Calculated properties

At the HSE06+SOC level, mobile holes (h⁺) in rubidium hexachloroplatinate in Fm3̄m, cubic shows a Seebeck coefficient at 900 K and a carrier concentration of 1e+18 cm⁻³ of 814 μV/K, a Seebeck coefficient at 900 K and a carrier concentration of 1e+19 cm⁻³ of 616 μV/K, a Seebeck coefficient at 900 K and a carrier concentration of 1e+20 cm⁻³ of 417 μV/K and a Seebeck coefficient at 900 K and a carrier concentration of 1e+21 cm⁻³ of 217 μV/K. According to HSE06+SOC, holes in Cu2MgSnSe4 in P-42m has a Seebeck coefficient at 900 K and a carrier concentration of 1e+18 cm⁻³ of -113 μV/K, a Seebeck coefficient at 900 K and a carrier concentration of 1e+19 cm⁻³ of 202 μV/K, a Seebeck coefficient at 900 K and a carrier concentration of 1e+20 cm⁻³ of 308 μV/K and a Seebeck coefficient at 900 K and a carrier concentration of 1e+21 cm⁻³ of 153 μV/K. At the HSE06+SOC level, free carriers (electrons) in 21H-carborundum in P3m1 shows a Seebeck coefficient at 900 K and a carrier concentration of 1e+18 cm⁻³ of -536 μV/K, a Seebeck coefficient at 900 K and a carrier concentration of 1e+19 cm⁻³ of -338 μV/K and a Seebeck coefficient at 900 K and a carrier concentration of 1e+20 cm⁻³ of -149 μV/K. According to r2SCAN+SOC, holes in AgIn$_3$As$_2$S$_2$ in P$\bar{4}$m2 (remark: The undoped crystal's own electrons and holes change the coefficient by 10 μV/K or more up to 10¹⁸ per cm³ at 300 K, up to 10¹⁹ at 600 K and up to 10²⁰ at 900 K, and the second set's often at heavier doping and lower temperature too. Those values, of which some even have their sign reversed, hang on the gap, and on giving electrons and holes the same relaxation time. r2SCAN usually makes a gap too narrow. HSE06 gives these bands a gap of 0.66 eV) has a Seebeck coefficient at 900 K and a carrier concentration of 1e+19 cm⁻³ of 2 μV/K. According to HSE06+SOC, holes in rubidium hexachloroplumbate(IV) (Rb$_2$PbCl$_6$) in Fm$\bar{3}$m has a Seebeck coefficient at 900 K and a carrier concentration of 1e+18 cm⁻³ of 873 μV/K, a Seebeck coefficient at 900 K and a carrier concentration of 1e+19 cm⁻³ of 675 μV/K, a Seebeck coefficient at 900 K and a carrier concentration of 1e+20 cm⁻³ of 477 μV/K and a Seebeck coefficient at 900 K and a carrier concentration of 1e+21 cm⁻³ of 280 μV/K. At the r2SCAN+SOC level, free carriers (electrons) in WMo$_2$Te$_4$Se$_2$ in P3m1 (remark: The undoped crystal's own electrons and holes change the coefficient by 10 μV/K or more up to 10¹⁸ per cm³ at 600 K and up to 10¹⁹ at 900 K, and the second set's often at heavier doping and lower temperature too. Those values hang on the gap, and on giving electrons and holes the same relaxation time. r2SCAN usually makes a gap too narrow. HSE06 gives these bands a gap of 0.71 eV) shows a Seebeck coefficient at 900 K and a carrier concentration of 1e+21 cm⁻³ of -85 μV/K. According to r2SCAN+SOC, holes in ZrGeTe in P4/nmm (remark: The undoped crystal's own electrons and holes change the coefficient by 10 μV/K or more up to 10²¹ per cm³ at 300 K, up to 10²¹ at 600 K and up to 10²¹ at 900 K, and the second set's often at heavier doping and lower temperature too. Those values, of which some even have their sign reversed, hang on the overlap, and on giving electrons and holes the same relaxation time. r2SCAN can close a real gap. HSE06 gives these bands no gap) has a Seebeck coefficient at 900 K and a carrier concentration of 1e+18 cm⁻³ of 1 μV/K, a Seebeck coefficient at 900 K and a carrier concentration of 1e+19 cm⁻³ of 1 μV/K and a Seebeck coefficient at 900 K and a carrier concentration of 1e+20 cm⁻³ of 1 μV/K. According to r2SCAN+SOC, electrons in Ba5Bi2O2 in P4/mmm (remark: The undoped crystal's own electrons and holes change the coefficient by 10 μV/K or more up to 10¹⁸ per cm³ at 300 K, up to 10¹⁹ at 600 K and up to 10²⁰ at 900 K, and the second set's often at heavier doping and lower temperature too. Those values, of which some even have their sign reversed, hang on the gap, and on giving electrons and holes the same relaxation time. r2SCAN usually makes a gap too narrow. HSE06 gives these bands a gap of 0.16 eV) has a Seebeck coefficient at 900 K and a carrier concentration of 1e+18 cm⁻³ of 8 μV/K. According to HSE06+SOC, holes in CsSnPS4 in Pnma has a Seebeck coefficient at 900 K and a carrier concentration of 1e+18 cm⁻³ of 694 μV/K, a Seebeck coefficient at 900 K and a carrier concentration of 1e+19 cm⁻³ of 495 μV/K, a Seebeck coefficient at 900 K and a carrier concentration of 1e+20 cm⁻³ of 296 μV/K and a Seebeck coefficient at 900 K and a carrier concentration of 1e+21 cm⁻³ of 95 μV/K.